1. α-Al2O3 (R-3c), Ca on Al's site next to Si on Al's site, charge -1, spin 1/2, about C1 symmetry, nucleus: O with 1 Si at 1.72 Å and 3 Al at 1.90 to 2.06 Å, 1.72 Å from the atom with the most spin: PBEsol on HSE06 geometries (remark: this charge is never the stable one) ¹⁷O A_iso -84.1 MHz, ¹⁷O dipolar hyperfine coupling T (A∥ = a_iso + 2T) -5.87 MHz, C_Q(¹⁷O) -2.65 MHz, spin-up minus spin-down electron count in the atom's Voronoi cell 0.042 electrons
2. polar orthorhombic HfO2 (Pca21, #29), defect pair of strontium incorporated on the hafnium sublattice and an oxygen vacancy (Sr_Hf–V_O), charge +1, spin 1/2, on the O site with 3 Hf at a mean 2.10 Å, about C1 symmetry, nucleus: O with 3 Hf at 2.12 to 2.16 Å and 1 Sr at 2.72 Å, 2.66 Å from the atom with the most spin: HSE06 (remark: this charge is never the stable one; the electron may be partly the host's own) ¹⁷O A_iso -5.81 MHz, ¹⁷O dipolar hyperfine coupling T (A∥ = a_iso + 2T) -3.62 MHz, spin-up minus spin-down electron count in the atom's Voronoi cell 0.019 electrons, s-projected spin magnetization within the atom's PAW sphere 0.001 electrons, p-projected spin magnetization within the atom's PAW sphere 0.018 electrons
3. monoclinic O2Zr (P21/c, #14), defect pair of titanium incorporated on the zirconium sublattice and a fluorine interstitial (Ti_Zr–F_i), charge -2, spin 1/2, about C1 symmetry, nucleus: O with 1 Ti at 2.00 Å and 2 Zr at 2.03 to 2.04 Å, 2.0 Å from the atom with the most spin: DD-PBE0 on HSE06 geometries ¹⁷O A_iso 4.52 MHz, ¹⁷O dipolar hyperfine coupling T (A∥ = a_iso + 2T) -2.15 MHz, C_Q(¹⁷O) 1.77 MHz, spin-up minus spin-down electron count in the atom's Voronoi cell 0.017 electrons
4. HfO4Zr (Pc, #7), defect pair of fluorine incorporated on the oxygen sublattice and scandium incorporated on the hafnium sublattice (F_O–Sc_Hf), polar orthorhombic phase, Hf and Zr in alternate (001) planes, charge -1, spin 1/2, on the O site with 2 Hf and 1 Zr at a mean 2.11 Å, about C1 symmetry, nucleus: O with 2 Hf at 2.13 to 2.27 Å and 2 Zr at 2.14 to 2.17 Å, 2.17 Å from the atom with the most spin: PBEsol on HSE06 geometries ¹⁷O A_iso -3.65 MHz, ¹⁷O dipolar hyperfine coupling T (A∥ = a_iso + 2T) -4.24 MHz, C_Q(¹⁷O) 1.09 MHz, spin-up minus spin-down electron count in the atom's Voronoi cell 0.059 electrons
5. rutile GeO2, defect pair of arsenic incorporated on the germanium sublattice and a hydrogen interstitial (As_Ge–H_i), charge +1, spin 1/2, about C1 symmetry, nucleus: O with 2 Ge at 1.87 to 1.92 Å and 1 As at 1.95 Å, 1.95 Å from the atom with the most spin: PBEsol on HSE06 geometries (remark: this charge is never the stable one) ¹⁷O A_iso -98.9 MHz, ¹⁷O dipolar hyperfine coupling T (A∥ = a_iso + 2T) -16.9 MHz, C_Q(¹⁷O) 8.45 MHz, spin-up minus spin-down electron count in the atom's Voronoi cell 0.108 electrons
6. β-Ga2O3 (C2/m, #12), defect pair of indium incorporated on the gallium sublattice and an oxygen interstitial (In_Ga–O_i), charge -1, spin 1/2, on the Ga site with 6 O at a mean 2.00 Å, about C1 symmetry, nucleus: O with 2 Ga at 1.85 to 1.86 Å and 1 In at 2.11 Å, 2.16 Å from the atom with the most spin: HSE06 (remark: this charge is never the stable one) ¹⁷O A_iso -41.4 MHz, ¹⁷O dipolar hyperfine coupling T (A∥ = a_iso + 2T) -34.7 MHz, C_Q(¹⁷O) -2.31 MHz, η_EFG 0.41, spin-up minus spin-down electron count in the atom's Voronoi cell 0.189 electrons, s-projected spin magnetization within the atom's PAW sphere 0.006 electrons